First-principles data

LuScGe2 in Pm | SCAN (remark: doubtful: it includes the strain energy of another functional's geometry) | ΔH_mix relative to ScGe (Cmcm) and LuGe (Cmcm) 4.434 meV per atom